Q: What does r2SCAN+rVV10 give for MgO(111), fluorinated (13.1 μ-F per nm²), with 1.1 HF adsorbed per nm² (0.92 nm² surface cell) (remark: from a provisional projection)?
A: The arithmetic mean of the H-F ICOHP over added H atoms bonded to 1 F is -9.52 eV and the mean H-F bond order (ICOBI) for added H bonded to 1 F is 0.69.